Simulation summary

* reaction Ir(EtCp)(cod)* → Ir(cod)* + (EtCp)* on Ir(111) precovered with 3.7 CO per nm², 1.61 nm² cell, cod: 1,5-cyclooctadiene: harmonic transition-state theory on RPBE//rev-vdW-DF2 (remark: the barrier may be too high, as the path starts above the reactants' lowest state; DFT didn't follow the whole path; may be too fast, as any rise to the separated fragments isn't counted; the reactant is unbound in this method, so this means little) base-10 logarithm of the forward reaction rate constant in s⁻¹ at 200 °C -3.0, base-10 logarithm of the forward reaction rate constant in s⁻¹ at 300 °C -0.2, base-10 logarithm of the forward reaction rate constant in s⁻¹ at 400 °C 1.8
* NH3* → NH2* + H* step on an Ru(0001) slab with 3.1 Me-amd per nm² already adsorbed, 1.59 nm² cell, Me-amd: N,N'-dimethylacetamidinate: harmonic transition-state theory on rev-vdW-DF2 (remark: this method missed its lab check on clean surfaces' barriers) base-10 logarithm of the forward reaction rate constant in s⁻¹ at 200 °C 2.7, base-10 logarithm of the forward reaction rate constant in s⁻¹ at 300 °C 4.6, base-10 logarithm of the forward reaction rate constant in s⁻¹ at 400 °C 5.9, 300 °C reverse rate constant per site at unit coverages, log10(k/s⁻¹) -0.6, log10 of the reactive uptake coefficient at 300 °C, excluding site blocking by the layer -7.8
* reaction SiCH3* → CH3* + Si* on Mo/Si-terminated tetragonal MoSi2(110): harmonic transition-state theory on RPBE//rev-vdW-DF2 base-10 logarithm of the forward reaction rate constant in s⁻¹ at 200 °C -1.1, base-10 logarithm of the forward reaction rate constant in s⁻¹ at 300 °C 1.2, base-10 logarithm of the forward reaction rate constant in s⁻¹ at 400 °C 2.8, 300 °C reverse rate constant per site at unit coverages, log10(k/s⁻¹) 8.6
* the reaction MoO2I2* → MoO2I* + I* on Mo(321) precovered with 5.4 I per nm², 1.11 nm² cell: harmonic transition-state theory on rev-vdW-DF2 (remark: this method missed its lab check on clean surfaces' barriers; the layer rearranges into a higher form than its reference, and a lower one may exist; the saddle has no imaginary mode on a rigid slab; may be too fast, as any rise to the separated fragments isn't counted) base-10 logarithm of the forward reaction rate constant in s⁻¹ at 200 °C -2.5, base-10 logarithm of the forward reaction rate constant in s⁻¹ at 300 °C 0.1, base-10 logarithm of the forward reaction rate constant in s⁻¹ at 400 °C 2.0
* reaction Rh(EtCp)(chd)* → Rh(EtCp)* + chd* on Rh(211), chd: 1,3-cyclohexadiene: harmonic transition-state theory on optB88-vdW//rev-vdW-DF2 (remark: the same calculation in rev-vdW-DF2 missed its lab check on barriers; an adsorbate's ring lies on the surface, and has nearly left its metal; DFT didn't follow the whole path) base-10 logarithm of the forward reaction rate constant in s⁻¹ at 200 °C 13.0, base-10 logarithm of the forward reaction rate constant in s⁻¹ at 300 °C 13.1, base-10 logarithm of the forward reaction rate constant in s⁻¹ at 400 °C 13.1, 300 °C reverse rate constant per site at unit coverages, log10(k/s⁻¹) -2.4
* Hf(NH3)Br* → Hf(NH2)Br* + H* on Hf/N-terminated HfN(100): harmonic transition-state theory on RPBE//rev-vdW-DF2 (remark: the barrier may be too low, as DFT didn't follow the whole path) base-10 logarithm of the forward reaction rate constant in s⁻¹ at 200 °C 9.3, base-10 logarithm of the forward reaction rate constant in s⁻¹ at 300 °C 9.8, base-10 logarithm of the forward reaction rate constant in s⁻¹ at 400 °C 10.2, 300 °C reverse rate constant per site at unit coverages, log10(k/s⁻¹) -4.0
* reaction Al(acac)Cl* → AlCl* + acac* on Al/Cu-terminated θ-CuAl2(101), acac: acetylacetonate: harmonic transition-state theory on r²SCAN+rVV10//rev-vdW-DF2 (remark: the same calculation in rev-vdW-DF2 missed its lab check on barriers; DFT didn't follow the whole path) base-10 logarithm of the forward reaction rate constant in s⁻¹ at 200 °C 1.1, base-10 logarithm of the forward reaction rate constant in s⁻¹ at 300 °C 3.6, base-10 logarithm of the forward reaction rate constant in s⁻¹ at 400 °C 5.3, 300 °C reverse rate constant per site at unit coverages, log10(k/s⁻¹) 8.2
* reaction RuCl4* → RuCl3* + Cl* on Ru/Si-terminated CsCl-type RuSi(110) precovered with 4.1 I per nm², supercell area of 0.97 nm²: harmonic transition-state theory on optB88-vdW//rev-vdW-DF2 (remark: the same calculation in rev-vdW-DF2 missed its lab check on clean surfaces' barriers; the layer rearranges into a higher form than its reference, and a lower one may exist; an adsorbed state may be short-lived; the saddle has no imaginary mode on a rigid slab; may be too fast, as any rise to the separated fragments isn't counted) base-10 logarithm of the forward reaction rate constant in s⁻¹ at 200 °C 6.2, base-10 logarithm of the forward reaction rate constant in s⁻¹ at 300 °C 7.3, base-10 logarithm of the forward reaction rate constant in s⁻¹ at 400 °C 8.0
* reaction CoCp2* → Co(cyclo[CCHCHCHCH])(Cp)* + H* on Co/Si-terminated CoSi(100) precovered with 14.1 Si per nm², supercell area of 1.56 nm²: harmonic transition-state theory on RPBE//rev-vdW-DF2 (remark: may be too fast, as any rise to the separated fragments isn't counted) base-10 logarithm of the forward reaction rate constant in s⁻¹ at 200 °C 3.3, base-10 logarithm of the forward reaction rate constant in s⁻¹ at 300 °C 4.9, base-10 logarithm of the forward reaction rate constant in s⁻¹ at 400 °C 6.1, log10 of the reactive sticking coefficient at 300 °C -11.1
* dissociation of adsorbed SiF2N(CH3)2 into adsorbed N(CH3)2 and SiF2 on Ni/Si-terminated NiSi(010) (lattice parameters b < a < c): harmonic transition-state theory on RPBE//rev-vdW-DF2 base-10 logarithm of the forward reaction rate constant in s⁻¹ at 200 °C 6.7, base-10 logarithm of the forward reaction rate constant in s⁻¹ at 300 °C 7.8, base-10 logarithm of the forward reaction rate constant in s⁻¹ at 400 °C 8.6, 300 °C reverse rate constant per site at unit coverages, log10(k/s⁻¹) 6.9
* CHCOH* → CCOH* + H* on Al/Ru-terminated RuAl(110): harmonic transition-state theory on optB88-vdW//rev-vdW-DF2 (remark: the same calculation in rev-vdW-DF2 missed its lab check on barriers) base-10 logarithm of the forward reaction rate constant in s⁻¹ at 200 °C 4.6, base-10 logarithm of the forward reaction rate constant in s⁻¹ at 300 °C 6.2, base-10 logarithm of the forward reaction rate constant in s⁻¹ at 400 °C 7.4, 300 °C reverse rate constant per site at unit coverages, log10(k/s⁻¹) 7.2, log10 of the reactive sticking coefficient at 300 °C 0.0
* the reaction Si2Cl6* → 2 SiCl3* on Si-terminated IrSi(011) (axes b < a < c) precovered with 7.6 Cl per nm², 1.57 nm² cell: harmonic transition-state theory on rev-vdW-DF2 (remark: this method missed its lab check on clean surfaces' barriers; the layer rearranges into a higher form than its reference, and a lower one may exist; only an estimate, as no saddle converged; may be too fast, as any rise to the separated fragments isn't counted) base-10 logarithm of the forward reaction rate constant in s⁻¹ at 200 °C -23.7, base-10 logarithm of the forward reaction rate constant in s⁻¹ at 300 °C -17.6, base-10 logarithm of the forward reaction rate constant in s⁻¹ at 400 °C -13.3, log10 of the reactive uptake coefficient at 300 °C, excluding site blocking by the layer -31.1
* cleavage of oxygen from surface-bound MoO2Br2, with MoOBr2 and O both staying adsorbed, on Mo5Si3(110) terminated by silicon: harmonic transition-state theory on RPBE//rev-vdW-DF2 (remark: it probably has a faster way to split) base-10 logarithm of the forward reaction rate constant in s⁻¹ at 200 °C 9.0, base-10 logarithm of the forward reaction rate constant in s⁻¹ at 300 °C 9.8, base-10 logarithm of the forward reaction rate constant in s⁻¹ at 400 °C 10.3, 300 °C reverse rate constant per site at unit coverages, log10(k/s⁻¹) 0.7, log10 of the reactive sticking coefficient at 300 °C -1.6
* the reaction Al(CH3)BrCl* → AlBrCl* + CH3* on Al-terminated D023-ZrAl3(110): harmonic transition-state theory on RPBE//rev-vdW-DF2 base-10 logarithm of the forward reaction rate constant in s⁻¹ at 200 °C 8.4, base-10 logarithm of the forward reaction rate constant in s⁻¹ at 300 °C 9.0, base-10 logarithm of the forward reaction rate constant in s⁻¹ at 400 °C 9.5, 300 °C reverse rate constant per site at unit coverages, log10(k/s⁻¹) 10.3, log10 of the reactive sticking coefficient at 300 °C 0.0
* surface reaction MoO2* → MoO* + O* over Si-terminated Mo3Si(110) with a preadsorbed O density of 11.8 per nm², supercell area of 1.35 nm²: harmonic transition-state theory on RPBE//rev-vdW-DF2 (remark: the surface itself rearranges; the layer rearranges into a higher form than its reference, and a lower one may exist; the layer has a lower arrangement that the search missed) base-10 logarithm of the forward reaction rate constant in s⁻¹ at 200 °C -3.1, base-10 logarithm of the forward reaction rate constant in s⁻¹ at 300 °C -0.3, base-10 logarithm of the forward reaction rate constant in s⁻¹ at 400 °C 1.6
* reaction Al(C2H5)(Cp)* → Al(Cp)* + C2H5* on Al/Cu-terminated η2-CuAl(001) (axes b < c < a): harmonic transition-state theory on optB88-vdW//rev-vdW-DF2 (remark: the same calculation in rev-vdW-DF2 missed its lab check on barriers) base-10 logarithm of the forward reaction rate constant in s⁻¹ at 200 °C 9.4, base-10 logarithm of the forward reaction rate constant in s⁻¹ at 300 °C 10.2, base-10 logarithm of the forward reaction rate constant in s⁻¹ at 400 °C 10.7, 300 °C reverse rate constant per site at unit coverages, log10(k/s⁻¹) 8.1
* reaction TiCpCl3* → TiCpCl2* + Cl* on Si/Ti-terminated C54-TiSi2(131) (axes a < b < c): harmonic transition-state theory on optB88-vdW//rev-vdW-DF2 (remark: the same calculation in rev-vdW-DF2 missed its lab check on barriers; the barrier may be too low, as DFT didn't follow the whole path; it probably has a faster way to split) base-10 logarithm of the forward reaction rate constant in s⁻¹ at 200 °C 12.0, base-10 logarithm of the forward reaction rate constant in s⁻¹ at 300 °C 12.0, base-10 logarithm of the forward reaction rate constant in s⁻¹ at 400 °C 12.1, 300 °C reverse rate constant per site at unit coverages, log10(k/s⁻¹) -1.5, log10 of the reactive sticking coefficient at 300 °C 0.0
* surface reaction Al(iPr-amd)(C2H5)2(a) → Al(C2H5)2(a) + iPr-amd(a) on a slab of Al-terminated Ni2Al3(10-11), iPr-amd: N,N'-diisopropylacetamidinate: harmonic transition-state theory on r²SCAN+rVV10//rev-vdW-DF2 (remark: the same calculation in rev-vdW-DF2 missed its lab check on barriers; no saddle was found on the path) base-10 logarithm of the forward reaction rate constant in s⁻¹ at 200 °C 6.1, base-10 logarithm of the forward reaction rate constant in s⁻¹ at 300 °C 7.7, base-10 logarithm of the forward reaction rate constant in s⁻¹ at 400 °C 8.9, 300 °C reverse rate constant per site at unit coverages, log10(k/s⁻¹) 0.6, log10 of the reactive sticking coefficient at 300 °C 0.0
* reaction Ni(Me-amd)2* → Ni(CH3NC(CH3)NCH2)(Me-amd)* + H* on Al/Ni-terminated NiAl(110) precovered with 2.4 Me-amd per nm², 1.64 nm² cell, Me-amd: N,N'-dimethylacetamidinate: harmonic transition-state theory on RPBE//rev-vdW-DF2 (remark: an adsorbed state may be short-lived; may be too fast, as any rise to the separated fragments isn't counted; the reactant is unbound in this method, so this means little) base-10 logarithm of the forward reaction rate constant in s⁻¹ at 200 °C -0.9, base-10 logarithm of the forward reaction rate constant in s⁻¹ at 300 °C 1.4, base-10 logarithm of the forward reaction rate constant in s⁻¹ at 400 °C 3.1
* elementary step Ta(CH3O)4(NH2)* → Ta(CH3O)4(NH)* + H* on the N-terminated (10-11) surface of ε-phase TaN: harmonic transition-state theory on rev-vdW-DF2 (remark: this method missed its lab check on barriers; a bond is so stretched that an adsorbate may be little more than its pieces) base-10 logarithm of the forward reaction rate constant in s⁻¹ at 200 °C 3.0, base-10 logarithm of the forward reaction rate constant in s⁻¹ at 300 °C 4.9, base-10 logarithm of the forward reaction rate constant in s⁻¹ at 400 °C 6.2
* reaction Zr(CH3)* + H* → Zr* + CH4* on Si-terminated ZrSi2(021) (axes c < a < b): harmonic transition-state theory on optB88-vdW//rev-vdW-DF2 (remark: the same calculation in rev-vdW-DF2 missed its lab check on barriers; only an estimate, as no saddle converged) log10 of the forward rate constant in s⁻¹ at 200 °C, per site at unit coverages 1.4, log10 of the forward rate constant in s⁻¹ at 300 °C, per site at unit coverages 3.3, log10 of the forward rate constant in s⁻¹ at 400 °C, per site at unit coverages 4.6, 300 °C reverse rate constant per site at unit coverages, log10(k/s⁻¹) 5.6
* the reaction Mo(N(CH3)2)4(NH3)* → Mo(N(CH3)2)4(NH2)* + H* on Mo/N-terminated β-Mo2N(001): harmonic transition-state theory on r²SCAN+rVV10//rev-vdW-DF2 (remark: the same calculation in rev-vdW-DF2 missed its lab check on barriers; may include the slab's own magnetism; the barrier may be far too high, as the path may not begin at the reactant's lowest pose; only an estimate, as no saddle converged) base-10 logarithm of the forward reaction rate constant in s⁻¹ at 200 °C 9.4, base-10 logarithm of the forward reaction rate constant in s⁻¹ at 300 °C 10.0, base-10 logarithm of the forward reaction rate constant in s⁻¹ at 400 °C 10.4, 300 °C reverse rate constant per site at unit coverages, log10(k/s⁻¹) -3.2
* the reaction CH2C(CH)NCCHN* → CH2C(C)NCCHN* + H* on Co/Si-terminated CoSi2(110): harmonic transition-state theory on r²SCAN+rVV10//rev-vdW-DF2 (remark: the same calculation in rev-vdW-DF2 missed its lab check on barriers) base-10 logarithm of the forward reaction rate constant in s⁻¹ at 200 °C -1.5, base-10 logarithm of the forward reaction rate constant in s⁻¹ at 300 °C 1.2, base-10 logarithm of the forward reaction rate constant in s⁻¹ at 400 °C 3.1, 300 °C reverse rate constant per site at unit coverages, log10(k/s⁻¹) 7.7